[HISS] N_O point defect near the interface of SiO2 on Si3N4, 5.2 Å into the amorphous SiO2 from interface 2, at a site bonded to 2 Si (remark: one site in one model; one charge is only metastable; the same calculation in HSE06 missed its lab check): E(+1/0) − EV, with EV of amorphous Si3N4 = -0.93 eV